Computed values

Q: What does r²SCAN give for a neutral Cu monovacancy (V_Cu) in Ba4Cu3O6Se (space group Im-3m, cubic) (28-atom cell, from the pure elements)?
A: The E_f is 1.56 eV.

Q: What does PBEsol give for neutral interstitial Ga (Ga_i) in In3GaP3Sb (space group Amm2, orthorhombic) (32-atom cell, from the pure elements)?
A: The E_f is 2.01 eV.

Q: What does MACE-MPA-0 (machine-learned potential) give for a neutral Ni antisite on the Zn site (Ni_Zn) in ZrNi2Zn3 (space group P6/mmm, hexagonal) (36-atom cell, from the pure elements)?
A: The E_f is 0.02 eV.

Task: estimate the r²SCAN+rVV10 result for a neutral Te monovacancy (V_Te) (site 2 of 4) in TiMo3Te8 (space group Pmm2, orthorhombic) (24-atom cell, from the pure elements).
Answer: E_f 3.20 eV

Task: estimate the r²SCAN result for a neutral Zn monovacancy (V_Zn) (site 4 of 5) in Sr2Zn7Al (space group P-4m2, tetragonal) (30-atom cell, from the pure elements).
Answer: E_f 1.14 eV

Task: estimate the LDA result for a neutral Zn monovacancy (V_Zn) (next to 4 Se) in Hg2Zn3Se4Te (space group R3m, rhombohedral) (40-atom cell, from the pure elements) (remark: doubtful: it includes the strain energy of another functional's geometry).
Answer: E_f 3.03 eV

Q: What does LDA give for a neutral Si monovacancy (V_Si) in MgMnSi (space group P4/nmm, tetragonal) (24-atom cell, from the pure elements) (remark: doubtful: it includes the strain energy of another functional's geometry)?
A: The E_f is 2.74 eV.

Q: What does HSE06 give for a neutral O monovacancy (V_O) (site 2 of 3) in Sr2CaNbO6 (space group P2_1/c, monoclinic) (40-atom cell, from the pure elements) (remark: doubtful: it includes the strain energy of another functional's geometry)?
A: The E_f is -2.35 eV.

Q: What does PBEsol give for a neutral vanadium antisite on the Pd site in VPt4Pd2 (space group C2/m, monoclinic) (28-atom cell, from the pure elements)?
A: The E_f is -0.90 eV.

Q: What does PET-MAD-S 1.6 (machine-learned potential) give for a neutral La monovacancy (V_La) (site 1 of 4) in La7Ir2Te2 (space group Imm2, orthorhombic) (33-atom cell, from the pure elements)?
A: The E_f is 1.35 eV.

Q: What does MS-PBEl give for a neutral Th monovacancy (V_Th) in ThPtAl (space group P31m, trigonal) (54-atom cell, from the pure elements) (remark: doubtful: it includes the strain energy of another functional's geometry)?
A: The E_f is 3.63 eV.

Q: What does PET-OMat-S (machine-learned potential) give for a neutral In antisite on the Ti site (In_Ti) in Zr4TiIn5 (space group P4/mmm, tetragonal) (40-atom cell, from the pure elements)?
A: The E_f is 0.65 eV.